Computed values

Rh(hfac) adsorbed on Rh(211), hfac: hexafluoroacetylacetonate | optB88-vdW//rev-vdW-DF2 (remark: the same calculation in rev-vdW-DF2 missed its lab check) | formation energy (reference states: Rh(s), H₂O(g), CH₄(g), HF(g), H₂(g)): 8.01 eV
O vacancy occupied by a single H atom in amorphous In-Ga-Zn-O (In:Ga:Zn = 1:1:2), averaged over 3 sites coordinated by 1 Ga and 2 Zn, E_F at the CBM, referenced to ½O₂ and ½H₂ | hybrid DFT (HSE06) (remark: a learned potential made the glass; not checked against measurements; some of its traps are shallow in r2SCAN, and may ionise in a larger cell) | E_f (q = -1): 4.77 eV
NHN adsorbed on the Pt(111) surface | RPBE//rev-vdW-DF2 (remark: the same calculation in rev-vdW-DF2 missed its lab check) | formation energy referenced to gas-phase NH₃ and H₂: 2.59 eV
vacant W site in amorphous Ni₅₅W₄₅, averaged over the different sites | DFT (r2SCAN) (remark: not checked against measurements; a learned potential made the glass; only 1 site gave a value; sites were chosen for an easy hop of the host's atom) | W vacancy formation energy, bulk tungsten reference: 1.84 eV
chlorine substituting for oxygen in amorphous indium gallium zinc oxide (In:Ga:Zn = 2:1:1), relative to half a molecule each of Cl₂ and O₂, electron chemical potential at the CBM, O site with original nearest neighbours Ga at 1.83, 1.84 Å and Zn at 2.03 Å | HSE06 (relaxed in HSE06) (remark: a learned potential made the glass; not checked against measurements; one site in one model) | E_f (q = +1): 2.16 eV | E_f (q = -1): 3.75 eV
CH3CCHC(CH3)O adsorbed on Al/Sc-terminated Al3Sc(111) | r²SCAN+rVV10//rev-vdW-DF2 (remark: the same calculation in rev-vdW-DF2 missed its lab check) | formation energy relative to CH₄(g), H₂O(g) and H₂(g): 3.96 eV
N on O's site in amorphous In-Zn oxide (In:Zn = 1:1), at an O site originally bonded to Zn at 1.96 Å, In at 2.02 Å, In at 2.14 Å, Fermi level at the conduction band minimum, against ½N2 and ½O2 | HISS (remark: a learned potential made the glass; not checked against measurements, and a related check on crystals missed; a single hole may be bound too weakly; one site in one model) | E_f (q = 0): 4.63 eV
missing oxygen atom in amorphous In-Ga oxide with an In-to-Ga atomic ratio of 1:5, site mean, E_F set to the CBM, μ = ½E(O₂) | HISS (remark: a learned potential made the glass; not checked against measurements) | E_f (q = +2): 5.32 eV | E_f (q = 0): 4.24 eV
chlorine substituting for oxygen in amorphous indium gallium zinc oxide (In:Ga:Zn = 5:1:6), averaged over sites, Fermi level at E_C, chemical potentials from ½Cl₂ and ½O₂ | DFT (r2SCAN) (remark: a learned potential made the glass; not checked against measurements; the sites that gave a value needn't be typical; some sites trap no further electrons; some of its traps are shallow in r2SCAN, and may ionise in a larger cell) | E_f (q = -1): 3.33 eV
near-interface hydrogen interstitial in a-Al₂O₃/bixbyite-In₂O₃(001), 7.3 Å into the bixbyite In2O3 from interface 1, bonded to 1 O at charge +1, bonded to 2 In at charge -1, Fermi level at the VBM of bixbyite In2O3, against H2 molecules | DFT (r2SCAN) (remark: one site in one model; its depth differs with its charge; not checked against measurements) | E_f (q = +1): -1.98 eV
fluorine substituting for oxygen in amorphous indium gallium zinc oxide (In:Ga:Zn = 3:2:1), O site coordinated by one Ga (1.91 Å), two In (2.17, 2.21 Å) and one Zn (2.24 Å) in the pristine host, Fermi level at CBM, relative to ½F₂ and ½O₂ | DFT (r2SCAN) (remark: a learned potential made the glass; not checked against measurements; one site in one model) | E_f (q = +1): -1.36 eV
C2 adsorbed on Si-terminated hexagonal MoSi2(10-11) | rev-vdW-DF2 (remark: this method missed its lab check) | formation energy referenced to gas-phase CH₄ and H₂: 3.75 eV
SiClI adsorbed on Si-terminated TaSi2(10-12) | optB88-vdW//rev-vdW-DF2 (remark: the same calculation in rev-vdW-DF2 missed its lab check; some starts fell apart, so it may be short-lived) | formation energy ΔE_f with respect to gaseous HCl, SiH₄, HI and H₂: -2.23 eV
Al(CH3CH(CH2)CH3)(Me-amd) adsorbed on Al/Rh-terminated RhAl(110), Me-amd: N,N'-dimethylacetamidinate | rev-vdW-DF2 (remark: this method missed its lab check) | formation energy taking Al(s), CH₄(g), NH₃(g) and H₂(g) as the reference states: 3.75 eV
SiClF adsorbed on CsCl-type RuSi(110) with Ru/Si termination | rev-vdW-DF2 (remark: this method missed its lab check) | formation energy ΔE_f with respect to gaseous HF, SiH₄, HCl and H₂: -3.07 eV
one added water molecule (whole or as two hydroxyls) in amorphous Ga-Zn oxide (Ga:Zn = 1:2), at a site beside a void where it rests at charge 0 as two hydroxyls, with O bonded to Ga at 1.92 Å, Zn at 2.13 Å, Zn at 2.16 Å, and O bonded to Ga at 1.86 Å, Zn at 2.16 Å, Fermi level at the conduction band minimum, against water vapour | HSE06 (relaxed in HSE06) (remark: a learned potential made the glass; not checked against measurements, and a related check on crystals missed; without dispersion; one site in one model) | E_f (q = 0): -0.80 eV
CH₂CC(O)CCHCHC adsorbed on the Ir(111) surface | rev-vdW-DF2 (remark: this method missed its lab check) | formation energy relative to CH₄(g), H₂O(g) and H₂(g): 7.35 eV
Co/Si-terminated CoSi(100) with adsorbed SiFN(CH₃)₂ | optB88-vdW//rev-vdW-DF2 (remark: the same calculation in rev-vdW-DF2 missed its lab check) | ΔE_form against gas-phase CH₄, NH₃, SiH₄, HF and H₂: -1.08 eV
O vacancy near the interface of SiO2 on Si(001) under 1.5% biaxial tension, 2.7 Å into the amorphous SiO₂ from interface 1, site bonded to 2 Si, E_F at the VBM of Si, vs. O₂ molecules | DFT (r2SCAN) (remark: one site in one model; not checked against measurements) | E_f (q = +1): 8.55 eV | E_f (q = 0): 5.70 eV
adsorbed AlClF on Al-terminated Al₃Ta(110) | rev-vdW-DF2 (remark: this method missed its lab check) | formation energy taking Al(s), HCl(g), HF(g) and H₂(g) as the reference states: -3.44 eV
N/Ti-terminated TiN(100) with adsorbed Ti(NH₃)Cl | optB88-vdW//rev-vdW-DF2 (remark: the same calculation in rev-vdW-DF2 missed its lab check) | formation energy taking Ti(s), HCl(g), NH₃(g) and H₂(g) as the reference states: -2.01 eV
F-doped amorphous In-Ga-O (one F_O, In:Ga = 1:2), averaged over sites, Fermi level at E_C, chemical potentials from ½F₂ and ½O₂ | DFT (r2SCAN) (remark: a learned potential made the glass; not checked against measurements; some sites trap no further electrons; some of its traps are shallow in r2SCAN, and may ionise in a larger cell) | E_f (q = -1): 0.71 eV
CH₃C/ScSi(010) (Sc/Si-terminated, axis convention c < a < b) | r²SCAN+rVV10//rev-vdW-DF2 (remark: the same calculation in rev-vdW-DF2 missed its lab check) | formation energy referenced to gas-phase CH₄ and H₂: 2.20 eV
SiHCH2CHCH2 adsorbed on Si-terminated IrSi(011) (axes b < a < c) | r²SCAN+rVV10//rev-vdW-DF2 (remark: the same calculation in rev-vdW-DF2 missed its lab check) | formation energy relative to CH₄(g), SiH₄(g) and H₂(g): 0.68 eV
CHC(CF)O adsorbed on the Cu(111) surface | rev-vdW-DF2 (remark: this method missed its lab check) | formation energy ΔE_f with respect to gaseous CH₄, H₂O, HF and H₂: 6.75 eV
SiH2 adsorbed on Si-terminated NiSi2(111) | RPBE//rev-vdW-DF2 (remark: the same calculation in rev-vdW-DF2 missed its lab check) | formation energy referenced to gas-phase SiH₄ and H₂: 0.04 eV
interstitial F in amorphous In-Ga-Zn oxide (In:Ga:Zn = 4:2:3), at a site where it rests at charge -1 as a fluoride ion, with F bonded to Zn at 2.08 Å, Zn at 2.19 Å, Zn at 2.29 Å, Fermi level at the conduction band minimum, against ½F2 | HSE06 (relaxed in HSE06) (remark: a learned potential made the glass; not checked against measurements; one site in one model) | E_f (q = -1): -2.99 eV
O-site F dopant in a-In₂O₃, at an O site with original In–O bond lengths of 2.04, 2.05 and 2.10 Å, E_F at the CBM, referenced to ½F₂ and ½O₂ | HSE06 (relaxed in HSE06) (remark: a learned potential made the glass; not checked against measurements; one site in one model; may include the glass's own relaxation) | E_f (q = +1): -1.24 eV
self-trapped holes (a peroxide at charge +2) in amorphous Ga2O3, on atoms within a few Å of an O site at the top of the valence band, originally bonded to Ga at 1.80 Å, Ga at 1.87 Å, Ga at 2.13 Å, Fermi level at the conduction band minimum, against the perfect film | HSE06 (relaxed in HSE06) (remark: a learned potential made the glass; not checked against measurements, and a related check on crystals missed; one site in one model) | E_f (q = +2): 5.36 eV | E_f (q = +1): 3.20 eV
interstitial O₂ molecule in a-InGaZnO of composition In:Ga:Zn = 1:3:2, relative to O₂ gas with E_F at the conduction band minimum, for a void-adjacent site whose q = 0 configuration is triplet O₂ with neither O metal-bound | DD-PBE0 (remark: a learned potential made the glass; not checked against measurements, and a related check on crystals missed; without dispersion; one site in one model) | E_f (q = 0): 1.07 eV | E_f (q = -1): -0.68 eV | E_f (q = -2): -1.44 eV
AlHF adsorbed on the Ru(0001) surface | rev-vdW-DF2 (remark: this method missed its lab check) | formation energy using bulk aluminum and the gas-phase HF molecule as references: -3.39 eV
adsorbed Ta(NH₂)I₃ on ε-TaN(101̄1) (N termination) | r²SCAN+rVV10//rev-vdW-DF2 (remark: the same calculation in rev-vdW-DF2 missed its lab check; some starts fell apart, so it may be short-lived) | formation energy taking Ta(s), HI(g), NH₃(g) and H₂(g) as the reference states: -8.13 eV